| formula | space group | theory | remark | energy relative to the composition-weighted average of Mg3PdGa and Mg3PdAl in their Pmmn forms [meV per atom] |
|---|---|---|---|---|
| Mg-Pd-Al-Ga compound Mg6Pd2AlGa | Pmm2 | HISS+SOC | doubtful: it includes the strain energy of another functional's geometry | 0.977 |